Calculations on rock-salt InAs in Fm3̄m (under uniaxial strain of -1.6% in the [110] direction) with DFT (LDA) yield an electronic density of states near the Fermi level (within about 0.2 eV) of 0.553 states/eV per atom and an average Fermi velocity of 8.536 10⁵ m/s.
Calculations on CrAs in Pnma with DFT (LDA) (remark: doubtful) yield an electronic density of states near the Fermi level (within about 0.2 eV) of 0.457 states/eV per atom.